First-principles data

rev-vdW-DF2 run on cyclo[CH(SiH)CHCHCHCH] adsorbed on RuSi(110) (CsCl structure) with mixed Ru/Si termination finished: minimum bond length from adsorbed-species silicon to surface ruthenium = 2.45 Å, shortest bond between an Si atom of the adsorbate and an Si atom of the surface = 2.59 Å, minimum bond length from adsorbed-species carbon to surface ruthenium = 2.28 Å, internal Si-H bond length of the adsorbate = 1.50 Å, internal Si-C bond length of the adsorbate = 1.98 Å, longest C–C bond in the adsorbed species = 1.52 Å
RPBE run on Si2H6 adsorbed on the clean RuAl(110) surface, coverage 1.00 per nm², reacted: split into 2 × SiH (on Ru) and 4 × H (on Ru), 4 Si-H and 1 Si-Si bonds opened finished: min. d(Si–Ru), adsorbate Si to surface Ru = 2.29 Å
RPBE run on SiH2 on Ru(0001) bearing a (2×2) quarter layer of O at hcp sites, non-dissociative adsorption, θ = 0.99 nm⁻² (remark: a bond of the surface opens) finished: min. d(Si–Ru), adsorbate Si to surface Ru = 2.42 Å